When In2AlSb3 [I4/mmm] (+3% uniaxial strain along [110], other dimensions held) is calculated with HSE06 hybrid DFT, the density of states within about 0.2 eV of the Fermi energy is 0.532 states/eV per atom. We ran DFT (PBEsol) on Sr2ZrIrO6 [C2/m] (at 4 GPa) and found that its volume per atom is 12.6 Å3/atom. We ran r2SCAN meta-GGA on Fe5Ge2 [#72] ((001) biaxial strain, ε = -1%) (remark: doubtful: it relaxed to a cell whose proportions differ from the given one's by over 8%) and found that its computed band gap Eg is 0.00 eV. We ran HSE12s on ZnPd6Ta [#123] (external pressure of 6 GPa) and found that its volume per atom is 14.4 Å3/atom. We ran MS-PBEl on Ge3Pb3C4 [R3m] (remark: doubtful: it includes the strain energy of another functional's geometry) and found that its ΔEf is 1.14 eV per atom. We ran DFT (PBEsol) on Pd7Mo [#139] and found that its second-order elastic constant C33 is 288.3 GPa, its second-order elastic constant C44 is 107.9 GPa, its Poisson's ratio (Hill) is 0.327, its vL (polycrystal) is 5.256 km s⁻¹, its transverse sound velocity vt of the polycrystalline aggregate is 2.663 km s⁻¹ and its Debye temperature ΘD from the average sound velocity is 363.9 K. When TiPt2Se3Te3 [P3m1] is calculated with r2SCAN+D3(BJ), the ΔEf is -0.55 eV per atom. We ran DFT (PBEsol) on MoTi2Ge6 [#21] ((001) biaxial strain, ε = -1%) and found that its density of states within about 0.2 eV of the Fermi energy is 0.331 states/eV per atom, its energy relative to the unstrained structure is 3.257 meV per atom and its average in-plane stress (tensile positive) is -3.544 GPa. When SnV2HfS8 [#10] (in the TiV2SnS8 lattice) is calculated with optB86b-vdW, the net spin moment is 0.15 μB/atom. When AlRbSe2O8 [#164] (external pressure of 16 GPa) is calculated with r2SCAN meta-GGA (remark: doubtful), the harmonic average of the effective mass of holes over crystal directions is 2.204 mₑ. When Cu2AgS2O10 [#12] (external pressure of 7.5 GPa) is calculated with PET-OMAD-S (machine-learned potential) (remark: doubtful: a label or description may not fit the structure that was computed), the volume per atom is 10.6 Å3/atom. We ran HSE06 hybrid DFT on SnLa2MgO6 [#148] and found that its ΔEf is -2.93 eV per atom. We ran BEEF-vdW on Mo2HfSe4Te2 [#8] and found that its density of states within about 0.2 eV of the Fermi energy is 0.473 states/eV per atom. When Cu7CdO8 [#156] ((0001) biaxial strain, ε = -0.5%) is calculated with PET-OMat-S (machine-learned potential), the energy relative to the unstrained structure is 0.283 meV per atom and the average in-plane stress (tensile positive) is -0.750 GPa. We ran r2SCAN meta-GGA on In4NPSb2 [#160] ((0001) biaxial strain, ε = -1.5%) and found that its lattice constant a is 4.172 Å, its c lattice constant is 42.87 Å, its density is 5.765 g/cc, its mean nearest-neighbor separation is 2.500 Å, its shortest N–neighbor distance in the first coordination shell is 2.163 Å and its maximum first-shell bond length around nitrogen is 2.163 Å. We ran HSE06 hybrid DFT on TlAgSr2 [#11] (in the Sr2AgAl lattice) and found that its computed band gap Eg is 0.00 eV. We ran r2SCAN meta-GGA on FeZrMgGe2 [#12] and found that its density is 6.340 g/cc, its mean nearest-neighbor separation is 2.497 Å, its lattice constant a is 9.919 Å, its lattice parameter b is 3.973 Å, its c lattice constant is 9.550 Å and its conventional unit cell angle β is 118.2 deg. We ran DFT (PBEsol) on Cu4Ag3Rh [#139] (remark: without LO-TO splitting) and found that its highest Γ-point phonon frequency is 229 cm^-1. When Sc4In2GaN7 [I4mm] is calculated with r2SCAN meta-GGA, the computed band gap Eg is 0.61 eV. We ran DFT (PBEsol) on Ni2Co7 [Immm] (-1% biaxial strain in the (100) plane) and found that its density of states within about 0.2 eV of the Fermi energy is 1.058 states/eV per atom, its electron spin polarization in an energy window around EF is -71.09 %, its highest spin magnetic moment among all atomic sites is 1.676 μB, its energy relative to the unstrained structure is 3.199 meV per atom and its average in-plane stress (tensile positive) is -4.973 GPa. We ran r2SCAN+SOC on MnAu3NaTe4 [#215] (remark: doubtful) and found that its density of states within about 0.2 eV of the Fermi energy is 0.469 states/eV per atom. We ran r2SCAN meta-GGA on InCo4BaO7 [#216] and found that its density is 5.856 g/cc, its mean nearest-neighbor separation is 2.023 Å, its lattice constant a is 8.796 Å and its mean distance d_avg of the 4 nearest atoms from the Co site is 1.912 Å. When Zn3Be2Mg2S7 [#8] is calculated with DFT (PBEsol), the ΔEf is -1.03 eV per atom. When Hf2NbSe6 [C2/m] (on the lattice of Hf2VSe6) is calculated with rev-vdW-DF2, the density of states within about 0.2 eV of the Fermi energy is 0.375 states/eV per atom. We ran MACE-MPA-0 (machine-learned potential) on NiCaF6 [#148] ((11-20) biaxial strain, ε = +1.2%) and found that its energy relative to the unstrained structure is 0.534 meV per atom and its average in-plane stress (tensile positive) is 0.493 GPa. We ran r2SCAN meta-GGA on Cu4CaAs2 [#166] and found that its computed band gap Eg is 0.00 eV. When BiPd6Ca [#65] (Cmmm configuration) is calculated with DFT (PBEsol), the ΔEf is -0.40 eV per atom. When SnCuInS3 [#40] is calculated with r2SCAN meta-GGA, the ΔEf is -0.47 eV per atom. When Al2In3As5 [#166] is calculated with MS1, the volume per atom is 21.0 Å3/atom. We ran r2SCAN meta-GGA on Ga3Ir4Mg [#166] (external pressure of 8 GPa) and found that its density of states within about 0.2 eV of the Fermi energy is 0.134 states/eV per atom. We ran PBE+U on BiNiLi4O6 [#15] and found that its computed lowest unoccupied minus highest occupied band energy on the Brillouin-zone sampling grid (can exceed the band gap, 0 if smaller than 0.1 eV) is 0.77 eV. We ran DFT (PBEsol) on MnPd2In [Fm-3m] (+1% biaxial strain in the (001) plane) and found that its computed band gap Eg is 0.00 eV.